Computed values

ordered Ta0.75Nb0.25Pt2 (space group No. 71)
functional: r²SCAN
remark: doubtful: the cell and its end members may not have kept one structure
energy of mixing from TaPt2 and NbPt2 in the I4/mmm structure: 0.027 meV/atom

ordered Ta0.5Nb0.5Pt2 (space group No. 65)
functional: r2SCAN-L
remark: doubtful: it includes the strain energy of another functional's geometry
energy of mixing from TaPt2 and NbPt2 in the I4/mmm structure: -0.073 meV/atom